Calculated properties

Q: What does r2SCAN+rVV10 give for the etch reaction LaCl3(s) + 2 H(Me2amd)(g) → LaCl(Me2amd)2(g) + 2 HCl(g) (Me2amd = N,N'-dimethylacetamidinate) of LaCl3 (bulk) [P63/m]?
A: The overall reaction energy, normalized per atom removed is 4.26 eV.